monoclinic Zr2COI2 (No. 13); r²SCAN+D4; E_f -1.65 eV/atom
Na2BaSiO4 (I-42m); PBEsol; E_f -2.50 eV/atom
NaCdIn2 (R-3m); r²SCAN+rVV10; E_f -0.10 eV/atom
Hf3Ru3GeAs2 (P-62m); PBEsol; E_f -0.83 eV/atom
KWB3O8 (P1); r2SCAN; E_f -2.43 eV/atom
ScPtZn (I4mm); r2SCAN; E_f -0.91 eV/atom
orthorhombic Rh2GaAs (No. 26); r2SCAN; E_f -0.58 eV/atom
trigonal TiTeSe (No. 156); r2SCAN; E_f -1.07 eV/atom